First-principles data

La3Sn (space group Pm-3m); PBE+D3(BJ); Poisson's ratio (Voigt–Reuss–Hill average): 0.259; aggregate compressional wave velocity VP: 3.387 km s⁻¹; polycrystalline transverse sound velocity: 1.931 km s⁻¹; Debye temperature (elastic): 204.4 K
Hf2Zr3VN6 (space group C2), +1.5% axial strain in the [010] direction; DFT (r2SCAN); calculated electronic band gap: 0.00 eV